Calculated properties

When YTi2O5 (Pmn2_1) is calculated with r2SCAN+DMFT at 600 K with no U on the anions, paramagnetic, at long wavelengths, the DMFT refractive index n in the long-wavelength limit is 2.10.
When Ba2NiTeO6(31-1) surface (C2/m) is calculated with r2SCAN+U, the specific surface energy is 0.9 J/m^2.
We ran DFT (r2SCAN) on Co2AlSi2(11-20) surface (P3m1) (no spin) and found that its specific surface energy is 1.9 J/m^2.
We ran hybrid DFT (HSE06) on PtGa2O5 (C2/m) and found that its calculated band gap is 3.6 eV.
We ran r2SCAN+rVV10 on NiAs-type magnesium telluride and found that its ρ is 4.85 g/cm3, its decomposition energy ΔEd (compound minus competing phases) is 23 meV per atom and its cohesive energy is 3.17 eV per atom. Experimentally, MgTe (phase not stated) has a cohesive energy of 571 kJ/mol (heats of formation). Experimentally, MgTe (wurtzite, P63mc) has a density of 3.86 g/cm³ (calculated density).
We ran r2SCAN+D4 on HfO(SeO3) (C2/c) (remark: without LO-TO splitting) and found that its highest Γ-point phonon frequency is 930 cm^-1.
We ran r2SCAN+rVV10 with independent particles and HSE06's gap on Lu2CdS4 (Fd-3m) and found that its variation of the optical absorption onset with polarisation is 0.00 eV, its high-frequency dielectric constant ε∞ in the independent-particle approximation is 5.61, its theoretical maximum solar cell efficiency for a film 500 nm thick is 11.8 % and its absorption coefficient at 589 nm is 0.00 per μm.
We ran DFT (r2SCAN) on MgZn3GaAsSe4 (R3m) and found that its magnetization M is 0.0 μB/atom.